Calculated properties

DD-PBE0 on HSE06 geometries predicts that a vacancy of Ga in beta-Ga2O3 (C2/m) (charge 0, spin 1/2, on the Ga site with 4 O at a mean 1.84 Å, about C1 symmetry, nucleus: Ga with 4 O at 1.83 to 1.85 Å, 3.98 Å from the atom with the most spin) (remark: this charge is never the stable one) has a nuclear quadrupole coupling constant (NQCC) of gallium-69 of 16.3 MHz and a site spin magnetisation (Voronoi-cell integration) of 0.001 electrons.
HSE06 gives interstitial Ti in wurtzite GaN (P63mc) (charge +1, spin 3/2, about C3v symmetry, nucleus: Ga with 4 N at 1.92 to 1.95 Å, 4.08 Å from the atom with the most spin, mean of 3 alike) (remark: the ground state is unsure) a nuclear quadrupole coupling constant (NQCC) of gallium-69 of 2.41 MHz, a quadrupole asymmetry parameter of 0.63, a site spin magnetisation (Voronoi-cell integration) of 0.008 electrons, a s-orbital spin population in the atom's PAW sphere of -0.001 electrons, an integrated p spin density inside the atomic PAW sphere of -0.001 electrons and an atomic d spin population ρd (PAW sphere) of 0.004 electrons.